Computed values

| crystal | system | functional | remark | result | measured |
|---|---|---|---|---|---|
| gas-phase dissociation SnMe(NH2)2⁺ → Sn(NH2)2⁺ + CH3 | - | ωB97M-V//ωB97X-D3(BJ) | not checked against measurements | ΔE of dissociation at 0 K 3.07 eV | - |
| gas-phase reaction AlH2I → AlI + H2 | - | CCSD(T)//PBE0-D3(BJ) | not checked against measurements | molar enthalpy of reaction at 298 K 65.8 kJ mol⁻¹ | - |
| gaseous [InMe2F]2 | - | PBE0-D3(BJ) | - | interatomic distance between the central indium atom and the carbon atom of the ligand 2.131 Å; interatomic distance between the central indium atom and the fluorine atom of the ligand 2.156 Å; IAO partial charge of the central In atom 1.18 e; atoms-in-molecules (AIM) charge of the central In atom 1.49 e; d(M···M), M = central atom 3.379 Å | - |
| bare NiAl(110) | Cl atom (bonded to W, and to Al of the surface; one of 4 alike) of intact adsorbed WCl5, coverage 1.08 per nm² | r2SCAN ΔSCF on r2SCAN+rVV10 geometries | not checked against measurements | Cl 2p3/2 XPS shift due to initial-state effects, relative to H-bound Cl in HCl vapor, after adding the work function of the surface without adsorbate 0.16 eV | - |
| Ni at the Σ11 (113)[1-10] symmetric tilt grain boundary in fcc Rh | substituting for Rh, 2.78 solute atoms per nm² | PBEsol + Landauer transport | the same calculation in r2SCAN missed its lab check on pure metals' clean boundaries; what a magnetic solute adds depends strongly on the functional; the functionals differ on the solute's moment; may not be converged; its magnetic state is unsure | solute-induced increase in specific grain boundary resistance 0.035 fΩ m²; AR 0.236 fΩ m²; mean electron reflectance 35.6 %; Landauer–Büttiker conductance per unit area 1.509 ×10¹⁵ S/m² | - |
| InGaZnO4 in the amorphous state | O atom (bonded to 1 In and 2 Ga; 2.50 Å from the defect) at interstitial H (charge +1; as a hydroxyl; nearest metals Zn at 2.2 Å, In at 2.5 Å, In at 2.6 Å, Ga at 2.6 Å and In at 2.7 Å) | HSE06 on r2SCAN geometries | such values missed their lab check; a learned potential made the glass | ¹⁷O quadrupole coupling constant (C_Q) 5.15 MHz | - |
| the gas-phase dissociative ionization e⁻ + GeMe3(NEt2) → GeMe2(NEt2)⁺ + CH3 + 2 e⁻ | - | r2SCAN-D4//ωB97X-D3(BJ) | not checked against measurements | 0 K thermochemical threshold energy 8.60 eV | - |
| the gas-phase dissociative ionization e⁻ + Ga(Me-amd) → Ga + Me-amd⁺ (rearranged) + 2 e⁻ | Me-amd: N,N'-dimethylacetamidinato | B2GP-PLYP-D3(BJ)//ωB97X-D3(BJ) | not checked against measurements | 0 K thermochemical threshold energy 11.91 eV | - |
| non-crystalline Si3N4 with 4.3 surface NH2 and 4.3 surface NH per square nanometer | SiH2I2 adsorbed, 1.16 nm² periodic slab model | optB88-vdW//r2SCAN+rVV10 | not checked against measurements; one patch of a glass that a learned potential made; the adsorbed molecule has a nearly broken bond; the slab has a lower form | adsorption energy of the intact molecule, negative when bound -1.05 eV | - |
| D011 NiAl3 | - | RPBE//rev-vdW-DF2 | - | E_f -0.40 eV/atom | formation enthalpy = -150.6 kJ/mol (orthorhombic, 298 K) |
| m-HfO2 | Co(Hf) defect, spin magnetic moments of 5 and 4 μB in charge states 0 and -1, respectively | DD-r2SCAN | the same atoms are lower as another defect; such values missed their lab check | vertical emission energy for radiative capture of an electron by the defect in charge state 0 3.86 eV | - |
| the gas-phase dissociative electron attachment e⁻ + RuFCl2 → RuFCl + Cl⁻ | - | B2GP-PLYP-D3(BJ)//ωB97X-D3(BJ) | not checked against measurements; an electronic state is unsure | 0 K thermochemical threshold energy -1.19 eV | - |
| porous OSG (SiCOH) with CH3/Si = 2/3 (Si27C18O45H54 cell) | reaction Si-CH3 + H2 → Si-H + CH4 of one molecule with one Si-CH3 bond, a single typical 1.84 Å bond between the attacked Si (bound to 3 O, 1 C) and the leaving C (bound to 3 H, 1 Si, angles to the bond 111°, 111°, 111°) | r2SCAN+rVV10 | barely checked against measurements; the glass is a bond-switching model; other bonds change too; probably about 0.2 eV too low, to judge by coupled cluster on molecules | saddle-point energy (isolated molecule + pristine glass taken as zero) 3.01 eV; E_a (from the molecule's lowest state next to the bond) 3.08 eV | - |
| Si–O bond cleavage in Si(OSiH3)(OH)2-OSiH3 (a cluster model of SiO2) by NH3 in aqueous solution | microsolvated by 3 extra waters, 1 mol/L etchant, associative route | r2SCAN-D4/SMD//B3LYP-D4 | this method missed its lab check | relative free energy ΔG of the adduct INT3 at 25 °C with the separated reactants as reference 98.5 kJ mol⁻¹; relative Gibbs energy of TS4 (Si-O bond breaking, 25 °C, separated reactants set to zero) 107.3 kJ mol⁻¹; ΔG of the product complex vs. separated reactants (25 °C) 51.7 kJ mol⁻¹ | - |
| a-In–Ga–Zn–O with cation ratio In:Ga:Zn = 1:1:4 | Ga atom (bonded to 3 O and 1 H; to 4 O without the defect; 1.91 Å from the defect) at an O vacancy holding two H (charge +2; as one H on metal and a hydroxyl; the missing O was bonded to 2 Ga and 1 Zn; nearest metals Ga at 1.8 Å, Zn at 1.9 Å, Ga at 2.0 Å, Ga at 3.2 Å and Ga at 3.4 Å) | DFT-r2SCAN | not checked against measurements; a learned potential made the glass; without the cell's charged background, about 0.2 eV higher per unit of positive charge; with the core hole its sign may differ | ΔE_B(Ga 1s, initial state) with respect to the pristine-film Ga average 0.67 eV; initial-state Ga 1s core-level shift (CLS) from the same atom's binding energy in the pristine structure 0.84 eV | - |
| clean Cu(111) surface | reaction RuCp2 → C10H9Ru* + H* (by C-H scission; RuCp2 = bis(cyclopentadienyl)ruthenium) at a full inhibitor layer of pyridine (bound by pyridine → C5H4N* + ½ H2; 4.7 per nm²), less one molecule per cell,, 1.48 nm² periodic slab model | rev-vdW-DF2//r2SCAN+rVV10 | not checked against measurements | transition-state energy relative to the separated reactants 1.47 eV; surface reaction barrier starting from the adsorbed state 1.99 eV; shift of the transition-state energy by the inhibitor, inhibited less uninhibited surface, each at its best site 1.00 eV; adsorbed-product state energy with respect to the isolated reactants 0.78 eV | - |
| amorphous In-Ga-Zn oxide (In:Ga:Zn = 1:1:2) | O atom (bonded to 2 In and 2 Zn; 3.79 Å from the defect) at interstitial H (charge -1; as a hydroxyl; nearest metals Zn at 2.4 Å, Zn at 2.5 Å, In at 2.7 Å, Zn at 2.8 Å and Zn at 3.3 Å) | DFT-r2SCAN | such values missed their lab check; a learned potential made the glass; metals trap two of the electrons, and in HSE06 such forms are almost never as stable as charge +1; includes a lasting rearrangement of the glass | ¹⁷O quadrupole coupling constant (C_Q) 1.97 MHz; quadrupolar asymmetry 0.82 | - |
| a single W adatom on W(110) with Pd in a quarter of its top layer | - | transition-state theory on PBEsol with r2SCAN+rVV10's prefactor | not checked against measurements; the added element's arrangement is assumed | adatom hop rate per path along the easy diffusion direction at 25 °C 6.6e-13 s⁻¹; adatom hop rate per path along the easy diffusion direction at 100 °C 5.4e-08 s⁻¹; adatom hop rate per path along the easy diffusion direction at 250 °C 0.022 s⁻¹; adatom hop rate per path along the easy diffusion direction at 400 °C 28 s⁻¹ | - |
| Si–N bond-breaking reaction of Si(NH2)3-NHSiH3 (a cluster representing silicon nitride) with HF and H3PO4 in water | reactants plus 3 explicit H2O, preformed etchant complex conc. 1 M, associative mechanism, alt. to lowest path found | ωB97M-V/C-PCM//B3LYP-D4 | this method missed its lab check; the vibrations don't confirm a saddle; ωB97M-V's Si-N barriers are far below those from measured etch rates | ΔG‡ at 25 °C (maximum rise in G from the reactants or any prior minimum) 112.4 kJ mol⁻¹ | - |
| F-terminated α-Al2O3(0001) (15.3 F/nm²) | reaction Al* + 3 F* + 2 HCOOH(g) → Al vacancy + AlF(HCOO)2(g) + 2 HF(g) at a top Al atom (originally bonded to 3 O and 3 F), in-plane supercell area: 1.37 nm2 | HSE06-D3(BJ)//r2SCAN+rVV10 | r2SCAN+rVV10 missed its lab check on which materials etch | energy change of the overall reaction per etched atom 4.39 eV | - |
| the reaction MoOCl4* + Zn* → MoOCl3* + ZnCl* on Mo(110) | - | RPBE//rev-vdW-DF2 | only an estimate, as no saddle converged | activation barrier with respect to the separately adsorbed reactants 0.16 eV | - |
| amorphous-phase TiN | melt-quench model | r2SCAN on PBEsol geometries | one sample is partly crystalline; a learned potential made the glass | approx. PDOS_Ti(E_F)/ΣPDOS(E_F) 91 %; approx. PDOS_N(E_F)/ΣPDOS(E_F) 9 % | - |
| gas-phase dissociative ionization e⁻ + MoMeF2 → MoMeF + F⁺ + 2 e⁻ | - | CCSD(T)//ωB97X-D3(BJ) | not checked against measurements | 0 K thermochemical threshold energy 22.77 eV | - |
| amorphous In-Zn oxide (In:Zn = 1:3) | Zn atom (bonded to 4 O; 3.29 Å from the defect) at interstitial H (charge -1; as H on metal; nearest metals Zn at 1.7 Å, Zn at 1.8 Å, In at 2.7 Å, Zn at 2.7 Å and Zn at 2.9 Å) | LAK on r2SCAN geometries | such values missed their lab check; a learned potential made the glass; usually not the lowest form at this charge | ⁶⁷Zn quadrupolar coupling constant C_Q -16.5 MHz | - |
| an O vacancy in amorphous In-Ga-Zn oxide (In:Ga:Zn = 4:1:1) | mean over O sites bonded to 1 In + 2 Ga + 1 Zn | DFT-r2SCAN | a learned potential made the glass; not checked against measurements | site energy relative to the O-site mean in charge state +2 -0.04 eV | - |
| polar o-ZrO2 with 3.12% of the cations replaced by Ba and 1.56% of the O sites left vacant as compensation | in-plane cell vectors of the polar phase's (001) plane scaled by -1% biaxial strain, own orientation of lowest energy, one special quasi-random Zr31BaO63 cell | DFT-r2SCAN | not checked against measurements | shortest edge length of the pseudo-cubic unit cell 5.024 Å; intermediate pseudocubic lattice parameter 5.157 Å; long-axis lattice parameter of the pseudocubic cell 5.255 Å | - |
| amorphous SiO2 with 4.1 OH per nm² | CF3COOH adsorbed, 1.45 nm² cell | transition-state theory on optB88-vdW//r2SCAN+rVV10 | not checked against measurements; one patch of a glass that a learned potential made; the slab has a lower form | Arrhenius activation energy E_a,des for desorption of the intact molecule, T = 250 °C 1.01 eV; log10 of the rate coefficient for molecular desorption in s⁻¹ at 150 °C 5.7; log10 of the rate coefficient for molecular desorption in s⁻¹ at 250 °C 8.0; log10 of the rate coefficient for molecular desorption in s⁻¹ at 350 °C 9.6; log10 of the rate coefficient for molecular desorption in s⁻¹ at 450 °C 10.7 | - |
| gas-phase reaction AlCl2(NEtMe) → AlCl2(NHMe) + C2H4 | - | transition-state theory on PBE0-D3(BJ) | not checked against measurements | common logarithm of the unimolecular rate coefficient in the high-pressure limit (s⁻¹), 200 °C -20.2; common logarithm of the unimolecular rate coefficient in the high-pressure limit (s⁻¹), 300 °C -14.4; common logarithm of the unimolecular rate coefficient in the high-pressure limit (s⁻¹), 400 °C -10.2 | - |
| isolated neutral Li–Mg diatomic system | lowest electronic state found, positive when Mg carries the partial positive charge | scalar-relativistic r2SCAN | - | permanent dipole moment (PDM) at R = 0.25 Å -0.41 D; permanent dipole moment (PDM) at R = 0.3 Å -0.27 D; permanent dipole moment (PDM) at R = 0.35 Å 0.05 D; permanent dipole moment (PDM) at R = 0.4 Å -0.98 D; permanent dipole moment (PDM) at R = 0.45 Å -0.26 D; permanent dipole moment (PDM) at R = 0.5 Å 0.18 D | - |
| elementary step CH2CHCHCHO* + O* → CH2CHCHCO* + OH* on Ir(211) | - | optB88-vdW//rev-vdW-DF2 | not checked against measurements | reaction energy for separately adsorbed reactants and products 0.30 eV | - |
| the hcp Ru(0001) / 7 N atoms per nm² / hcp Ru(0001) junction | listed from the bottom up, close-packed rows parallel | DFT-r2SCAN | this method missed its lab check; an idealized interface | W_sep,min 3.14 J/m^2 | - |
| the gas-phase dissociation CoH2F → CoH2 + F | - | CCSD(T)//ωB97X-D3(BJ) | not checked against measurements; some of this molecule's thresholds have a large triples correction; a ground state's spin is unsure; a species has a lower, rearranged form | 0 K bond dissociation energy 3.59 eV | - |